Simulation summary

rock salt hafnium(III) nitride by MS2 -> density of electronic states g(E) within roughly 0.2 eV on either side of the Fermi level 0.295 states/eV per atom, average Fermi velocity 11.15 10⁵ m/s
CoNiSn6 in R-3 by optPBE-vdW -> density of electronic states g(E) within roughly 0.2 eV on either side of the Fermi level 0.662 states/eV per atom
Ca2Co3P in R-3m by r2SCAN -> density of electronic states g(E) within roughly 0.2 eV on either side of the Fermi level 0.618 states/eV per atom, spin polarization near the Fermi level -38.98 %, maximum atom-resolved spin moment 1.226 Bohr magnetons
HfPd4Al3 in R-3m by SCAN -> density of electronic states g(E) within roughly 0.2 eV on either side of the Fermi level 0.440 states/eV per atom